First-principles data

* Ni substituting for Al at the Σ5 (310)[001] symmetric tilt grain boundary in RhAl with the CsCl structure, area per solute atom of 0.84 nm²: GGA-PBEsol (remark: not checked against measurements) energy change on moving the solute from a substitutional site in bulk RhAl to the most stable segregation site -0.35 eV